| Compound | Space group | Method | C_abs/V of a small sphere in water (400–700 nm) [μm²/μm³] | C_abs/V of a small sphere in water (700–1350 nm) [μm²/μm³] |
|---|---|---|---|---|
| Ba3Bi2ZnO9 | P-3m1 | r2SCAN | 6.7 | 4.4 |
| NiInGe (nickel indium germanide) | F-43m, cubic | r2SCAN | 12 | 7.3 |
| LaScNi2Ga2 | P-3m1 | r2SCAN | 20 | 6.3 |
| As16Te3 | R-3m, rhombohedral | r2SCAN+rVV10 | 7.5 | 2.7 |
| ε1-Cu3Ge | Pmmn | r2SCAN | 15 | 5.8 |
| CaNiAs | P-6m2 | r2SCAN | 34 | 5.4 |
| BaYB12 (barium yttrium boride) | P4/mmm, tetragonal | r2SCAN | 4.6 | 21 |
| MgPtIn | P-62m | r2SCAN | 21 | 2.5 |